Task: estimate the r2SCAN+rVV10 result for RbZnUTe3 (P2_1/m).
Answer: sizes of spin moments (with spin-orbit coupling, U) 2.61 μB and net spin moment (with spin-orbit coupling) 2.88 μB per formula unit

Task: estimate the DFT (r2SCAN) result for ordered Ta0.5Nb2.5Ru (I4/mmm).
Answer: absorption of a small sphere in water (400 to 700 nm) 10 μm²/μm³ and absorption of a small sphere in water (700 to 1350 nm) 2.9 μm²/μm³